Simulation summary

crystal  symmetry  method  mean atomic volume [Å3/atom]
Ti2RhPtCuAgAl2  I-4  PET-OMat-S (machine-learned potential)  15.0